DFT results

ordered Hg0.75Zn0.25S0.25Te0.75 in R3m, #160 / r²SCAN / volume per atom: 31.3 A^3/atom
Cs2TeI4 in I4/mmm, #139 / SCAN+rVV10 / volume per atom: 51.2 A^3/atom
strontium lead phosphide SrPbP in P4/nmm, #129, at 4.5 GPa / N12 / volume per atom: 26.7 A^3/atom
ordered In0.25Al0.75P0.5As0.5 in R3m, #160, +2% equibiaxial strain in (0001) / r2SCAN0 / volume per atom: 23.3 A^3/atom
ordered Hg0.25Zn0.75S0.75Te0.25 in R3m, #160, +1.6% [1-100] uniaxial strain / r2SCAN+D4 / volume per atom: 22.8 A^3/atom
Si3Ge in C2/m / r²SCAN / volume per atom: 20.7 A^3/atom
intermetallic Li3Ga in Fm-3m, #225, at 3 GPa / BEEF-vdW / volume per atom: 14.5 A^3/atom
strontium palladium antimonide SrPdSb in P-6m2, #187, +2% [1-100] uniaxial strain / LAK / volume per atom: 28.5 A^3/atom
HfCo2Ga in Fm-3m, -2% uniaxial strain along [111] / PBEsol / volume per atom: 13.0 A^3/atom
ordered PdIn0.5Al0.5 in Fm-3m, #225 / PBEsol / volume per atom: 15.7 A^3/atom
lutetium nickel arsenide LuNiAs in P63/mmc, #194 / OFR2 / volume per atom: 16.9 A^3/atom
tantalum sulfide Ta2S5 in C2/m, #12 / PBEsol / volume per atom: 29.4 A^3/atom